Calculated properties

Formula, Space group, Theory, Calculated density [g/cm3], Decomposition energy ΔEd (compound minus competing phases) [meV per atom], Cohesion energy [eV per atom], Density of states at the Fermi level [per eV per atom]
Ni₄Sb₃Te₅, R3, r2SCAN meta-GGA, 8.00, 64, 3.30, 0.52